Computed values

Within PET-MAD-S 1.6 (machine-learned potential), orthorhombic Zn<sub>3</sub>CdSe<sub>2</sub>STe in Pmm2, #25 is found to have a volume of 24.7 A^3/atom.